Relaxed structures from a DFT study of a Si vacancy near the interface of SiO2 on 4H-SiC(1-100)

They can include metastable forms and reference structures, such as a clean host or a free molecule. Learned potentials proposed many of the starting structures, and made any amorphous part.

A periodic cell (C80H4O69Si111, charge -2, net moment 2 μB), relaxed in r2SCAN:
264
Lattice="12.3112 0 0 0 10.0772 0 -0.1149 0.7693 25.09" pbc="T T T"
Si 7.628 5.172 0.188
Si 4.534 5.285 0.176
C 7.766 7.077 0.202
C 1.493 7.19 0.233
C 4.61 7.199 0.152
H 3.039 10.038 0.173
Si 10.751 5.15 0.35
Si 1.482 5.298 0.314
C 10.747 7.042 0.37
C 6.079 4.583 1.048
Si 6.099 2.698 1.141
Si 3.031 2.788 1.126
C 9.155 4.547 1.123
Si 3.059 7.77 1.135
Si 6.167 7.779 1.06
Si 9.186 2.703 1.227
Si 12.296 2.657 1.159
C 12.301 4.543 1.166
C 3.038 4.684 1.179
Si 9.217 7.765 1.201
Si 12.283 7.767 1.188
C 3.046 9.638 1.196
C 12.235 9.645 1.191
C 6.17 9.662 1.159
C 9.194 9.66 1.178
Si 1.501 0.202 2.046
Si 4.594 0.21 2.031
C 1.53 2.094 2.024
C 4.554 2.109 2.002
Si 7.666 0.197 2.098
Si 10.724 0.193 2.102
C 7.636 2.093 2.066
C 10.744 2.088 2.069
Si 6.112 5.224 2.883
Si 9.179 5.219 2.919
Si 12.28 5.208 2.948
C 3.055 7.146 2.916
C 6.15 7.124 2.851
C 9.207 7.116 2.944
C 12.285 7.11 2.94
Si 3.047 5.257 2.952
Si 1.514 2.716 3.819
Si 4.572 2.718 3.807
Si 7.649 2.714 3.837
Si 10.739 2.711 3.84
C 1.506 4.605 3.824
C 4.588 4.609 3.803
C 7.647 4.601 3.796
C 10.725 4.599 3.81
Si 7.664 7.742 3.822
Si 10.745 7.739 3.846
Si 1.513 7.756 3.832
Si 4.603 7.759 3.796
C 1.498 9.644 3.816
C 4.595 9.648 3.803
C 7.667 9.631 3.845
C 10.733 9.629 3.852
Si 3.046 0.194 4.707
Si 6.123 0.194 4.723
Si 9.199 0.188 4.747
Si 12.279 0.193 4.729
C 3.042 2.09 4.694
C 6.112 2.088 4.69
C 9.198 2.087 4.717
C 12.281 2.09 4.703
Si 1.501 5.235 5.609
Si 4.587 5.232 5.602
Si 7.653 5.232 5.597
Si 10.729 5.232 5.602
C 1.506 7.131 5.602
C 4.597 7.131 5.573
C 7.665 7.124 5.588
C 10.738 7.124 5.61
Si 3.044 2.723 6.481
Si 6.115 2.716 6.477
Si 9.198 2.71 6.506
Si 12.274 2.716 6.488
C 3.03 4.612 6.467
C 6.129 4.603 6.469
C 9.199 4.601 6.482
C 12.261 4.605 6.48
Si 6.131 7.747 6.494
Si 9.197 7.749 6.509
Si 3.056 7.752 6.497
Si 12.276 7.751 6.509
C 3.04 9.639 6.471
C 6.127 9.634 6.48
C 9.204 9.637 6.507
C 12.274 9.64 6.494
C 4.583 2.076 7.321
C 1.492 2.091 7.352
C 7.655 2.078 7.358
C 10.746 2.093 7.39
Si 1.504 10.274 7.38
Si 4.582 10.273 7.364
Si 7.657 10.261 7.397
Si 10.743 10.271 7.405
Si 3.057 5.24 8.291
Si 6.091 5.227 8.29
Si 9.199 5.237 8.276
Si 12.261 5.235 8.273
C 3.061 7.14 8.27
C 6.143 7.121 8.25
C 9.193 7.132 8.28
C 12.267 7.129 8.283
C 4.563 4.57 9.022
Si 1.489 2.716 9.133
Si 7.645 2.709 9.139
Si 4.584 2.756 9.094
C 1.474 4.604 9.128
C 7.665 4.581 9.115
C 1.493 9.643 9.149
C 4.59 9.647 9.111
Si 10.747 2.718 9.189
C 10.733 4.61 9.193
Si 4.639 7.744 9.179
Si 7.64 7.742 9.207
Si 1.518 7.757 9.157
Si 10.721 7.753 9.191
C 7.657 9.639 9.165
C 10.747 9.642 9.176
C 3.043 2.058 9.908
C 9.195 2.069 10.011
C 6.098 2.157 10.001
Si 3.059 10.247 10.011
C -0.02 2.108 10.104
Si -0.029 10.279 10.084
Si 6.101 10.3 10.051
Si 9.197 10.266 10.056
Si 7.776 5.169 10.875
Si 1.49 5.255 10.897
C 7.703 7.035 10.948
C 1.52 7.146 10.929
C 4.678 7.255 10.935
Si 10.763 5.257 11.004
C 10.707 7.153 10.994
Si 3.041 2.741 11.598
Si 9.229 2.651 11.788
Si 6.041 2.865 11.779
C 9.257 4.51 11.791
C 2.892 4.55 11.778
Si 3.144 7.718 11.771
Si -0.028 7.771 11.8
C 3.056 9.601 11.791
C 9.198 9.68 11.845
C 6.101 9.776 11.759
Si -0.009 2.762 11.931
C -0.036 4.66 11.927
Si 9.136 7.801 11.875
C -0.028 9.63 11.876
Si 6.107 6.75 11.952
C 6.425 4.753 12.098
C 7.606 2.147 12.645
C 4.502 2.156 12.597
Si 4.606 10.309 12.626
Si 7.574 10.317 12.645
C 1.605 2.055 12.654
C 10.745 2.061 12.715
Si 1.565 10.238 12.676
Si 10.749 10.274 12.777
O 8.996 4.858 13.211
O 3.303 6.953 13.234
O 12.236 7.119 13.311
Si 3.015 5.356 13.406
O 6.35 7.319 13.518
O 8.938 7.535 13.51
Si 7.44 4.426 13.631
Si 0.111 5.521 13.605
H 10.65 2.458 13.735
O 2.095 2.526 13.966
O 7.486 2.807 13.964
H 4.581 9.882 14.047
Si 3.738 2.815 14.105
O 1.59 5.293 14.201
O 1.692 9.708 14.213
O 7.538 9.672 14.166
O 4.01 4.436 14.334
Si 7.595 8.048 14.305
O 10.825 9.812 14.363
O 11.425 5.109 14.819
O 6.944 5.078 15.016
O 4.162 2.098 15.477
Si 1.761 8.991 15.642
O 2.792 7.734 15.741
O 7.65 7.806 15.93
Si 11.197 9.408 15.879
O 0.242 8.512 15.983
Si 11.319 4.69 16.362
Si 6.159 5.161 16.413
O 5.098 6.398 16.388
O 11.02 3.098 16.46
O 9.966 8.686 16.608
O 2.289 10.092 16.733
O 11.527 0.613 16.802
Si 4.016 7.514 16.787
Si 4.194 2.852 16.894
O 5.496 3.78 16.94
O 10.056 5.429 17.046
O 2.961 3.885 17.111
O 4.644 9.02 17.066
O 0.412 4.939 17.186
Si 8.511 8.355 17.215
Si 11.709 2.035 17.46
O 7.313 5.326 17.507
O 0.948 2.43 17.709
Si 3.606 10.15 17.681
Si 1.53 3.939 17.834
O 4.179 1.576 17.914
O 7.783 9.644 17.957
Si 8.791 5.558 18.05
O 3.312 7.081 18.197
O 8.73 7.176 18.356
O 11.054 2.147 18.934
O 8.965 4.383 19.188
O 3.21 9.587 19.159
O 1.814 4.335 19.379
Si 3.358 8.01 19.523
Si 8.03 10.212 19.485
O 9.606 9.814 19.618
O 7.904 1.8 19.774
O 4.829 7.781 20.15
Si 8.585 3.255 20.321
O 11.707 8.162 20.331
O 2.099 7.602 20.434
Si 11.296 2.159 20.533
O 7.027 9.327 20.47
Si 10.687 9.379 20.732
Si 1.213 4.345 20.873
O 0.206 3.088 21.029
O 11.562 10.716 21.042
O 9.917 2.771 21.116
O 0.398 5.745 21.061
Si 0.63 7.352 21.052
Si 6.122 8.078 21.065
O 6.946 6.684 21.236
O 7.796 4.182 21.438
O 2.445 4.153 21.943
O 9.691 8.976 21.932
Si 7.811 5.653 22.16
O 9.252 6.432 22.341
O 5.5 8.351 22.528
O 0.638 7.916 22.554
Si 9.387 7.898 23.065
O 2.942 8.975 23.11
Si 2.747 4.518 23.493
Si 1.411 8.8 23.646
Si 4.48 8.934 23.617
O 4.098 5.429 23.748
O 7.318 5.479 23.706
O 0.768 10.312 23.682
O 4.969 10.502 23.734
O 7.647 0.904 23.858
O 10.493 0.874 23.886
O 1.46 5.433 23.898
O 8.009 8.246 23.895
H 10.691 5.507 24.027
O 10.665 8.132 24.039
Si 11.982 1.042 24.568
Si 6.173 1.123 24.562
Si 9.07 1.211 24.605
O 2.86 3.269 24.561
O 5.961 2.734 24.744
O -0.096 2.663 24.762
O 9.08 2.834 24.811

A periodic cell (C80H4O69Si111, charge -3, net moment 1 μB), relaxed in r2SCAN:
264
Lattice="12.3112 0 0 0 10.0772 0 -0.1149 0.7693 25.09" pbc="T T T"
Si 7.63 5.158 0.189
Si 4.533 5.266 0.177
C 7.769 7.063 0.205
C 1.493 7.174 0.235
C 4.613 7.181 0.152
H 3.04 10.019 0.177
Si 1.48 5.282 0.318
Si 10.751 5.133 0.351
C 10.749 7.026 0.371
C 6.081 4.565 1.046
Si 6.101 2.68 1.143
Si 3.03 2.77 1.122
C 9.157 4.53 1.123
Si 3.061 7.751 1.14
Si 6.17 7.761 1.065
Si 12.297 2.639 1.166
Si 9.189 2.686 1.232
C 12.299 4.526 1.17
C 3.038 4.666 1.179
Si 9.221 7.747 1.206
Si 12.285 7.749 1.194
C 3.048 9.618 1.2
C 6.174 9.644 1.162
C 9.198 9.643 1.182
C 12.238 9.627 1.196
Si 4.597 0.191 2.036
C 1.532 2.075 2.025
C 4.555 2.089 1.998
Si 1.505 0.182 2.054
Si 7.67 0.178 2.103
Si 10.727 0.175 2.111
C 7.639 2.075 2.066
C 10.745 2.071 2.074
Si 6.114 5.203 2.887
Si 9.183 5.2 2.925
C 3.057 7.124 2.917
C 6.155 7.104 2.852
C 9.214 7.097 2.946
C 12.288 7.09 2.943
Si 3.047 5.235 2.956
Si 12.28 5.188 2.957
Si 1.516 2.694 3.825
Si 4.574 2.696 3.809
Si 7.653 2.695 3.84
Si 10.741 2.692 3.85
C 1.505 4.583 3.826
C 4.589 4.586 3.8
C 7.651 4.582 3.796
C 10.724 4.58 3.821
Si 1.516 7.732 3.841
Si 4.606 7.736 3.801
Si 7.67 7.722 3.826
C 1.503 9.621 3.822
C 4.6 9.626 3.804
C 7.673 9.611 3.847
Si 10.75 7.719 3.855
C 10.738 9.609 3.858
Si 3.052 0.168 4.717
Si 6.127 0.173 4.726
Si 12.284 0.17 4.739
C 3.045 2.063 4.692
C 6.117 2.066 4.686
C 9.199 2.069 4.723
C 12.282 2.068 4.706
Si 9.204 0.17 4.754
Si 1.5 5.207 5.619
Si 4.586 5.205 5.605
Si 7.654 5.211 5.604
Si 10.728 5.211 5.624
C 1.511 7.104 5.606
C 4.602 7.106 5.57
C 7.675 7.103 5.586
C 10.746 7.103 5.616
Si 3.05 2.694 6.484
Si 6.116 2.697 6.477
Si 9.2 2.697 6.518
Si 12.277 2.694 6.497
C 3.028 4.581 6.461
C 6.132 4.58 6.458
C 9.192 4.586 6.504
C 12.261 4.581 6.494
Si -0.026 7.724 6.526
Si 3.063 7.716 6.509
Si 6.139 7.722 6.494
Si 9.206 7.729 6.514
C -0.03 9.614 6.501
C 3.048 9.606 6.477
C 6.138 9.611 6.479
C 9.21 9.62 6.511
C 4.593 2.035 7.309
C 1.495 2.06 7.347
C 7.657 2.076 7.37
C 10.746 2.075 7.396
Si 1.514 10.241 7.393
Si 4.593 10.239 7.37
Si 7.664 10.256 7.396
Si 10.751 10.254 7.413
C 6.159 7.093 8.236
Si 3.065 5.188 8.303
Si 6.068 5.195 8.289
Si 9.179 5.22 8.32
Si 12.262 5.205 8.306
C -0.031 7.1 8.298
C 3.073 7.093 8.269
C 9.213 7.114 8.283
C 4.565 4.517 9.016
Si 1.492 2.685 9.132
Si 4.584 2.723 9.082
C 1.479 4.569 9.146
C 4.612 9.596 9.115
Si 7.643 2.718 9.163
Si 10.752 2.707 9.204
C 7.621 4.599 9.168
C 10.717 4.596 9.219
Si 1.542 7.705 9.181
Si 4.649 7.677 9.193
Si 7.665 7.736 9.173
Si 10.742 7.732 9.209
C 1.504 9.594 9.156
C 7.675 9.631 9.157
C 10.757 9.624 9.178
C 3.049 1.979 9.864
C 6.105 2.101 10.004
C 9.193 2.072 10.026
Si 3.075 10.184 10.013
Si 6.119 10.282 10.027
C -0.016 2.08 10.098
Si -0.014 10.254 10.09
Si 9.215 10.268 10.057
C 4.731 7.179 10.921
Si 1.535 5.213 10.963
Si 7.549 5.264 10.955
C 1.57 7.104 10.952
C 10.741 7.143 11.012
C 7.697 7.154 10.956
Si 10.739 5.248 11.053
Si 3.061 2.653 11.545
C 3.079 4.47 11.58
Si 9.213 2.695 11.8
Si 6.038 2.757 11.783
C 9.115 4.571 11.793
Si 3.219 7.649 11.778
Si 0.027 7.727 11.841
Si 6.161 7.824 11.813
C 3.08 9.548 11.817
C 6.162 9.702 11.79
C 9.234 9.691 11.843
Si 0.009 2.777 11.925
C -0.025 4.651 11.935
Si 9.198 7.811 11.88
C -0.009 9.607 11.875
C 6.206 4.623 12.151
C 1.619 2.042 12.611
C 4.506 2.065 12.572
Si 4.357 5.336 12.581
C 7.617 2.128 12.664
C 10.749 2.088 12.704
Si 1.577 10.229 12.661
Si 4.594 10.283 12.661
Si 7.659 10.344 12.678
Si 10.781 10.294 12.769
O 3.622 6.77 13.13
O 8.829 4.878 13.22
O 0.024 7.094 13.337
O 6.409 7.504 13.468
O 9.001 7.554 13.519
H 10.686 2.481 13.728
Si 7.304 4.386 13.656
Si 0.262 5.474 13.701
O 2.127 2.485 13.908
O 7.442 2.766 13.988
Si 3.731 2.911 14.022
O 4.293 4.434 14.037
H 4.632 9.825 14.07
O 1.664 9.749 14.213
O 7.649 9.724 14.201
O 1.61 5.082 14.323
Si 7.677 8.092 14.324
O 10.825 9.838 14.358
O 11.323 5.198 14.786
O 6.916 5.101 15.038
O 4.116 2.218 15.43
Si 1.74 9.005 15.622
O 2.791 7.772 15.669
O 7.681 7.821 15.939
Si 11.2 9.441 15.874
O 0.227 8.53 15.988
Si 11.287 4.745 16.308
O 11.002 3.142 16.432
Si 6.125 5.191 16.43
O 5.084 6.434 16.385
O 9.97 8.737 16.63
Si 3.985 7.545 16.732
O 2.256 10.098 16.733
O 11.536 0.658 16.777
Si 4.152 2.914 16.862
O 5.476 3.812 16.968
O 10.011 5.442 17.038
O 4.624 9.05 17.03
O 2.952 3.971 17.109
O 0.349 4.999 17.199
Si 8.524 8.375 17.232
Si 11.71 2.088 17.419
O 7.273 5.382 17.531
Si 3.589 10.181 17.648
O 0.945 2.491 17.666
Si 1.502 4.015 17.788
O 4.143 1.615 17.861
Si 8.767 5.579 18.045
O 7.771 9.657 17.966
O 3.272 7.133 18.153
O 8.733 7.199 18.374
O 11.062 2.166 18.907
O 3.232 9.626 19.146
O 8.931 4.395 19.183
O 1.794 4.373 19.353
Si 3.352 8.042 19.486
Si 8.014 10.222 19.49
O 9.59 9.831 19.631
O 7.883 1.807 19.782
O 4.819 7.779 20.122
Si 8.572 3.264 20.312
O 11.704 8.185 20.329
O 2.096 7.642 20.414
Si 11.296 2.18 20.503
O 7.015 9.329 20.476
Si 10.683 9.399 20.733
Si 1.209 4.365 20.846
O 11.557 0.662 21.031
O 0.201 3.11 21.012
Si 0.633 7.374 21.037
Si 6.105 8.072 21.048
O 9.914 2.784 21.092
O 0.401 5.768 21.055
O 6.935 6.681 21.228
O 7.788 4.181 21.444
O 2.437 4.162 21.928
O 9.698 8.983 21.941
Si 7.804 5.656 22.154
O 9.245 6.436 22.331
O 0.641 7.919 22.547
O 5.483 8.332 22.514
Si 9.388 7.896 23.064
O 2.942 8.969 23.12
Si 2.738 4.51 23.483
Si 4.481 8.917 23.619
O 4.092 5.418 23.745
O 7.317 5.478 23.703
Si 1.411 8.789 23.65
O 0.771 10.303 23.688
O 4.979 10.482 23.735
O 7.652 0.889 23.862
O 10.496 0.858 23.892
O 1.453 5.422 23.899
O 8.009 8.237 23.897
H 10.69 5.495 24.027
O 10.667 8.117 24.041
Si 11.983 1.028 24.576
Si 6.178 1.105 24.567
Si 9.074 1.194 24.612
O 2.855 3.259 24.552
O 5.965 2.715 24.744
O -0.097 2.648 24.767
O 9.085 2.817 24.814

A periodic cell (C80H4O69Si111, charge +2), relaxed in HSE06:
264
Lattice="12.3112 0 0 0 10.0772 0 -0.1149 0.7693 25.09" pbc="T T T"
Si 7.621 5.174 0.195
Si 4.524 5.29 0.186
C 7.762 7.08 0.205
C 1.486 7.19 0.25
C 4.605 7.202 0.164
H 3.035 10.04 0.188
Si 1.476 5.301 0.329
Si 10.741 5.152 0.374
C 10.738 7.044 0.379
Si 3.026 2.797 1.138
C 6.072 4.588 1.071
Si 3.055 7.772 1.13
Si 6.164 7.781 1.055
Si 6.093 2.703 1.155
Si 9.179 2.706 1.247
Si 12.292 2.657 1.175
C 12.296 4.544 1.197
C 9.143 4.551 1.157
C 3.033 4.689 1.205
Si 9.209 7.766 1.205
Si 12.277 7.768 1.188
C 3.041 9.641 1.212
C 12.231 9.647 1.212
C 6.165 9.665 1.178
C 9.187 9.662 1.201
Si 1.496 0.205 2.047
Si 4.591 0.215 2.028
C 1.527 2.098 2.049
C 4.549 2.114 2.026
Si 7.66 0.201 2.101
Si 10.718 0.195 2.105
C 7.627 2.097 2.093
C 10.738 2.089 2.091
Si 6.105 5.23 2.882
Si 9.168 5.223 2.931
C 6.144 7.129 2.864
C 3.049 7.152 2.928
Si 12.274 5.212 2.958
Si 3.042 5.266 2.958
C 9.2 7.118 2.962
C 12.277 7.111 2.955
Si 1.509 2.718 3.822
Si 4.568 2.725 3.807
Si 7.644 2.718 3.843
Si 10.734 2.713 3.842
C 4.582 4.615 3.827
C 7.629 4.606 3.833
C 10.715 4.6 3.835
Si 7.657 7.747 3.811
Si 10.738 7.742 3.838
Si 1.504 7.761 3.817
Si 4.599 7.768 3.777
C 1.496 9.648 3.832
C 4.591 9.656 3.816
C 1.507 4.607 3.857
C 7.661 9.635 3.864
C 10.728 9.63 3.868
Si 3.044 0.202 4.693
Si 6.118 0.205 4.71
Si 9.196 0.191 4.737
Si 12.273 0.195 4.718
C 3.043 2.096 4.717
C 6.104 2.099 4.718
C 9.192 2.089 4.735
C 12.276 2.091 4.718
Si 1.488 5.244 5.611
Si 4.582 5.247 5.589
Si 7.638 5.241 5.607
Si 10.718 5.236 5.6
C 1.497 7.135 5.608
C 4.588 7.141 5.577
C 7.656 7.13 5.6
C 10.73 7.124 5.621
Si 3.036 2.716 6.477
Si 6.117 2.72 6.477
Si 9.2 2.709 6.497
Si 12.266 2.715 6.476
C 3.048 4.607 6.505
C 6.092 4.61 6.526
C 9.181 4.601 6.508
C 12.253 4.605 6.501
Si 3.042 7.77 6.453
Si 6.124 7.767 6.457
Si 9.194 7.752 6.49
Si 12.265 7.754 6.493
C 9.203 9.638 6.517
C 12.272 9.64 6.5
C 3.042 9.657 6.482
C 6.12 9.652 6.492
C 1.488 2.093 7.357
C 4.586 2.12 7.374
C 7.654 2.083 7.373
C 10.745 2.092 7.4
Si 1.495 10.277 7.361
Si 4.581 10.281 7.356
Si 7.663 10.266 7.372
Si 10.744 10.27 7.391
Si 2.974 5.272 8.241
C 3.028 7.143 8.24
C 6.136 7.142 8.237
Si 9.195 5.237 8.272
Si 12.232 5.235 8.264
Si 6.091 5.275 8.28
C 9.19 7.124 8.284
C 12.255 7.124 8.288
Si 1.474 2.701 9.112
Si 4.571 2.743 9.126
Si 7.667 2.693 9.126
C 1.468 4.598 9.138
C 7.616 4.583 9.148
Si 4.598 7.729 9.089
Si 1.488 7.771 9.131
C 1.492 9.647 9.147
C 4.588 9.618 9.127
Si 10.754 2.706 9.175
C 10.71 4.601 9.215
Si 7.654 7.744 9.15
Si 10.718 7.75 9.184
C 7.667 9.633 9.163
C 10.754 9.635 9.177
C 4.544 4.71 9.333
C 3.043 2.053 9.9
C 6.115 2.121 10.012
C 9.202 2.062 10.018
Si 3.05 10.239 9.988
Si 6.114 10.259 10.002
Si 9.219 10.253 10.041
C -0.012 2.102 10.104
Si -0.028 10.275 10.079
C 4.194 5.39 10.617
C 4.546 6.887 10.818
Si 7.737 5.199 10.865
Si 1.453 5.277 10.867
C 1.491 7.146 10.914
Si 10.746 5.245 11.004
C 7.641 7.067 10.956
C 10.697 7.134 10.999
C 3.224 4.728 11.54
Si 3.102 2.758 11.555
Si 3.084 7.714 11.73
C 6.103 9.596 11.742
Si 9.269 2.617 11.782
Si 6.16 2.689 11.781
C 9.166 4.501 11.815
Si 6.115 7.689 11.834
Si -0.044 7.772 11.812
C 3.094 9.582 11.758
C 9.229 9.652 11.83
Si 0.022 2.748 11.912
C -0.012 4.643 11.911
Si 9.167 7.783 11.888
C -0.006 9.634 11.877
C 1.687 2.107 12.621
C 4.562 2.152 12.572
Si 7.65 10.234 12.642
Si 4.599 10.294 12.633
C 7.678 2.034 12.65
C 10.783 2.063 12.715
Si 1.593 10.241 12.673
Si 10.78 10.267 12.8
O 8.818 4.844 13.19
O 3.354 7.016 13.195
Si 3.104 5.423 13.332
O -0.059 7.099 13.301
O 6.347 7.417 13.453
O 8.93 7.499 13.498
Si 0.137 5.509 13.597
H 10.695 2.451 13.739
Si 7.381 4.234 13.681
O 2.165 2.551 13.921
O 7.5 2.635 13.972
O 1.667 5.251 14.017
Si 3.792 2.82 14.115
H 4.618 9.898 14.053
O 4.076 4.445 14.178
O 1.759 9.733 14.194
O 7.566 9.656 14.155
Si 7.622 8.036 14.341
O 10.818 9.803 14.357
O 6.67 4.994 14.848
O 11.498 5.067 14.809
O 4.267 2.152 15.465
Si 1.789 9.004 15.647
O 2.81 7.734 15.717
O 7.654 7.792 15.927
O 0.261 8.533 15.926
Si 11.199 9.404 15.897
O 11.066 3.089 16.444
Si 11.397 4.67 16.385
Si 6.135 5.147 16.4
O 5.103 6.392 16.386
O 9.962 8.66 16.581
O 2.329 10.102 16.711
O 11.527 0.615 16.782
Si 4.012 7.509 16.806
Si 4.235 2.835 16.94
O 5.517 3.791 17.004
O 4.655 9.004 17.046
O 2.984 3.838 17.097
O 0.504 4.918 17.147
O 10.172 5.439 17.078
O 7.492 5.265 17.193
Si 8.521 8.34 17.244
Si 11.725 2.024 17.475
O 0.965 2.407 17.709
Si 3.63 10.123 17.695
O 4.229 1.539 17.899
Si 1.567 3.903 17.861
Si 8.843 5.517 18.005
O 7.79 9.621 17.957
O 3.303 7.079 18.194
O 8.701 7.122 18.326
O 11.057 2.136 18.926
O 8.887 4.35 19.134
O 3.218 9.568 19.152
O 1.843 4.306 19.391
Si 3.353 7.993 19.541
Si 8.019 10.197 19.503
O 9.588 9.778 19.628
O 7.892 1.781 19.775
O 4.822 7.755 20.148
Si 8.558 3.244 20.315
O 2.084 7.609 20.43
O 11.699 8.161 20.353
Si 11.288 2.161 20.533
O 7.006 9.31 20.459
Si 10.674 9.372 20.752
Si 1.217 4.334 20.884
O 0.202 3.085 21.014
O 0.412 5.738 21.048
O 11.531 10.721 21.046
O 9.909 2.794 21.084
Si 0.622 7.347 21.061
Si 6.107 8.068 21.073
O 6.933 6.682 21.262
O 7.791 4.189 21.427
O 2.435 4.143 21.966
O 9.684 8.973 21.957
Si 7.799 5.646 22.173
O 9.235 6.426 22.372
O 5.479 8.365 22.526
O 0.643 7.897 22.568
Si 9.374 7.893 23.08
O 2.932 8.989 23.139
Si 2.739 4.511 23.51
Si 1.401 8.799 23.649
Si 4.471 8.945 23.618
O 7.313 5.465 23.727
O 0.751 10.304 23.704
O 4.085 5.424 23.777
O 4.964 10.505 23.761
O 7.641 0.912 23.884
O 10.485 0.88 23.918
O 1.453 5.418 23.931
O 8.004 8.247 23.927
H 10.673 5.493 24.058
O 10.647 8.117 24.067
Si 11.975 1.044 24.58
Si 6.167 1.131 24.57
Si 9.062 1.219 24.621
O 2.857 3.27 24.591
O -0.097 2.66 24.793
O 5.954 2.736 24.774
O 9.072 2.838 24.842
